Calculations on InAlPSb (P21/m) with r²SCAN yield a D(E) averaged from about 0.2 eV below to about 0.2 eV above EF of 0.290 states/eV per atom.
With PBEsol, we obtain for a neutral hafnium-on-gallium antisite defect (site 3 of 3) in intermetallic HfGa₂ (Cmmm, No. 65) (36-atom cell, Hf-rich growth conditions) a formation enthalpy of 0.42 eV.
Calculations on magnesium-site molybdenum in chalcopyrite magnesium germanium arsenide (sublattice concentration 1/8) with HSE06 yield a theoretical highest occupied to lowest unoccupied eigenvalue gap of 0.853 eV.
Calculations on oxygen-site arsenic (site 1 of 3) in tantala (Pmmn, No. 59) (doped with 2.5% arsenic) with r²SCAN yield a cell length a of 3.828 angstrom, a unit cell dimension b of 13.28 angstrom, a lattice constant c of 3.876 angstrom, a ⟨dNN⟩ (dopant site, 2-fold coordination) of 2.394 angstrom and a ΔV/V (per-atom volumes) of 1.853 %.
Calculations on K₃H₂F (Immm, No. 71) with HSE06 yield a mean atomic volume of 21.4 Å³/atom.
Calculations on a sheet of Ga2SeS (R3m) (3 layers) with PBE0@PBE yield a theoretical energy band gap of 2.89 eV.
Calculations on a neutral Pt-on-Mo antisite in Mo2RhPt (P4/mmm) (32-atom cell) with rev-vdW-DF2 yield a D(E) averaged from about 0.4 eV below to about 0.4 eV above EF of 0.808 states/eV per atom.
With TM, we obtain for Au substituting for Sn in hexagonal Mn3Sn (P63/mmc) (1 in 6) (remark: doubtful: it includes the strain energy of another functional's geometry) an energy of substitution of 0.98 eV.
With PBEsol, we obtain for sodium-site magnesium (site 3 of 3) in sodium neptunium oxide (Na₅NpO₆) (C2/m, No. 12) (sublattice concentration 1/15) a total spin magnetic moment of the cell of 1 Bohr magnetons and a maximum site-projected spin moment of 0.336 Bohr magnetons.
With r²SCAN, we obtain for N substituting for S (site 2 of 3) in Pb3SnS4 (Pmn21) (1 in 16) an energy of substitution of 3.08 eV.
Calculations on the neutral tungsten vacancy (15-fold site) in tungsten rhodium boride (W₃RhB₃) (Cmcm, No. 63) (relative to the pure elements, supercell of 42 atoms) with r²SCAN yield a formation enthalpy of 2.56 eV.
With LDA, we obtain for silicon-site vanadium in orthorhombic magnesium silicon nitride (Pna2₁, No. 33) (sublattice concentration 1/8) (remark: doubtful: it includes the strain energy of another functional's geometry) an energy of substitution of 2.18 eV.
Calculations on the neutral titanium vacancy (site 2 of 3) in niobium titanium oxide (NbTi₅O₁₂) (C2/m, No. 12) (36-atom supercell) with r2SCAN+D3(BJ) yield a D(E) averaged from about 0.4 eV below to about 0.4 eV above EF of 0.376 states/eV per atom.
With PBEsol, we obtain for Na₃Sr₃As₂Sb (P6̄2m, No. 189) a hole eff. mass (directional harmonic avg.) of 0.283 m₀.
With HSE06, we obtain for a (001)-oriented film of intermetallic SrPd₄Bi₂ (slab thickness of about 11 Å, indexed in the ordered cell, Bi atoms nearest the surface replaced with Sb) a work function φ of 3.96 eV.
With HSEsol+SOC, we obtain for the (001) face of calcium magnesium germanide (CaMgGe) (Pnma, No. 62) (16.6 Å thin film) a theoretical energy band gap of 0.36 eV.